cubic scandium oxide (Ia-3, No. 206), F_O-H_i associate, charge 0 by DFT (r2SCAN) (remark: such values missed their lab check, which had only other elements) → initial-state Sc 2p binding-energy shift from the perfect crystal (one atom 0.5 Å from the defect's centre) -0.06 eV, initial-state Sc 2p binding-energy shift from the perfect crystal (one atom 3.3 Å from the defect's centre) 0.02 eV, initial-state Sc 2p binding-energy shift from the perfect crystal (one atom 3.4 Å from the defect's centre) 0.27 eV, initial-state Sc 2p binding-energy shift from the perfect crystal (one atom 3.6 Å from the defect's centre, the lower in value of 2 sorts there) 0.10 eV, initial-state Sc 2p binding-energy shift from the perfect crystal (one atom 3.6 Å from the defect's centre, the higher in value of 2 sorts there) 0.24 eV, initial-state Sc 2p binding-energy shift from the perfect crystal (one atom 3.7 Å from the defect's centre) 0.22 eV